{"compound": "MoF4 on the (110) surface of molybdenum precovered with 23.2 boron atoms per nm²", "system": "cell cross-section 1.12 nm^2", "method": "rev-vdW-DF2", "remark": "an adsorbed state may be short-lived; a ligand has nearly left the adsorbed molecule", "net Bader charge on the adsorbate [e]": -0.38, "work function change on adsorption [eV]": 0.84, "highest harmonic wavenumber of the adsorbate [cm-1]": 644}
{"compound": "cyclo[CH(SiH)CHCHCHCH] on Si-terminated tetragonal MoSi2(112)", "method": "rev-vdW-DF2", "remark": "the surface itself rearranges", "net Bader charge on the adsorbate [e]": -2.19, "work function change on adsorption (one adsorbate per 1.24 nm²) [eV]": -0.32, "highest harmonic wavenumber of the adsorbate [cm-1]": 2966}